[r²SCAN] monoclinic Cu2Pd3Mn2 (C2/m, monoclinic): bare plasma frequency ωpl = 4.04 eV, Fermi-surface rms average of vF = 4.80 ×10⁵ m/s, interconnect figure of merit ρλ = 16.3 ×10⁻¹⁶ Ω m², minimum plasma energy ħω_p = 3.35 eV, maximum plasma energy ħω_p = 4.49 eV, resistivity scaling figure of merit ρλ for the best axis = 12.1 ×10⁻¹⁶ Ω m²
[r2SCAN+rVV10] triclinic C16H10O2S (P-1, triclinic): average volume per atom = 10.2 Å³/atom
[r²SCAN] cubic Pa3CeRb4O12 (Im-3m, cubic): first-neighbor distance r(Pa–O) = 2.13 angstrom, first-neighbor distance r(Ce–O) = 2.26 angstrom, first-neighbor distance r(Rb–O) = 3.10 angstrom
[r²SCAN] IrPd3Ge2 (Ibam): bare plasma frequency ωpl = 3.96 eV, Fermi-surface rms average of vF = 5.19 ×10⁵ m/s, interconnect figure of merit ρλ = 16.9 ×10⁻¹⁶ Ω m², minimum plasma energy ħω_p = 3.84 eV, maximum plasma energy ħω_p = 4.09 eV, resistivity scaling figure of merit ρλ for the best axis = 16.0 ×10⁻¹⁶ Ω m²
[r²SCAN] tetragonal PdIrLaGe2 (P4/nmm, tetragonal): density of states at the Fermi energy including spin-orbit interaction = 0.38 per eV per atom
[r²SCAN] tetragonal Al4ZnV5 (P4/mmm, tetragonal): resistivity–mean free path product along the worst axis = 19.5 ×10⁻¹⁶ Ω m²
[r²SCAN] Pt9GaAl2 (P4/mmm): shear modulus = 93.8 GPa, modulus of elasticity in tension = 250 GPa, transverse contraction ratio = 0.33, D_calc = 17.6 g/cm³, bulk modulus = 245 GPa, universal elastic anisotropy index = 0.24
[r²SCAN] tetragonal Ga2SiSe (I-42d, tetragonal): ab-plane effective electron mass = 0.25 m₀, electron effective mass along the c axis = 0.21 m₀
[r2SCAN+rVV10] cubic IrKCs2Cl6 (Fm-3m, cubic): chlorine 3p occupation number per atom = 5.6, occupied Cl 3p band center relative to the valence band maximum = -2.86 eV
[r2SCAN+rVV10] wurtzite GaSb (P63mc): first-neighbor distance r(Ga–Sb) = 2.64 angstrom
[r²SCAN] IrAu8 (I4/mmm): average volume per atom = 17.1 Å³/atom
[HSE] orthorhombic NpLiRbO3 (Cmcm, orthorhombic): calculated smallest valence-to-conduction band separation at the same k-point = 2.92 eV